Computed values

PET-OMat-S (machine-learned potential) predicts that orthorhombic La3LuPt4Sn2 (Amm2, #38) has a formation energy per atom of -1.1 eV per atom.
TM gives Li5AgSe4 (C2/m) (remark: doubtful: it includes the strain energy of another functional's geometry) a formation energy per atom of -0.8 eV per atom.
LDA predicts that trigonal MgGa2SnO6 (P-3m1, #164) (remark: doubtful: it relaxed to a cell whose proportions differ from the given one's by over 8%) has a formation energy per atom of -2.3 eV per atom.
revTPSS predicts that tetragonal Cu2GaAlS4 (I-4, #82) (remark: doubtful: it includes the strain energy of another functional's geometry) has a formation energy per atom of -0.6 eV per atom.